## Ta_Mo in MoSi2(10-11) (hexagonal, Si termination, site depth 1.7 Å)
rev-vdW-DF2 results
nearest Ta–Mo separation: 3.21 Å